CaPbZr₂O₆ (Pmm2, #25) by HSE06@PBE → calculated energy gap 4.74 eV
Ge2SiC (Pmm2), -2% uniaxial strain along [010] by DFT (PBE) → distance from Ge to its farthest first-shell neighbor 2.513 angstrom, mean transverse normal strain 0.509 %